First-principles data

- titanium dioxide(B) (space group C2/m, monoclinic): DFT (PBEsol) directionally averaged hole effective mass (harmonic mean) 3.687 m_0; vs measured: TiO2 (anatase, I41/amd): hole mass = 0.8 m_e (298 K)
- Ge₃Si₃N₈ (space group P6̄, hexagonal), (0001)-plane biaxial strain: +1.5%, cell clamped out of plane: MS2 (remark: doubtful) directionally averaged hole effective mass (harmonic mean) 2.984 m_0